HSE run on LiCaFeF6 (P-31c) (remark: the magnetic order is undecided) finished: net magnetization = 0.00 Bohr magnetons per atom
r²SCAN run on rhombohedral Co10Ba3O17 (R-3m) (remark: the magnetic order is undecided) finished: net magnetization = 0.13 Bohr magnetons per atom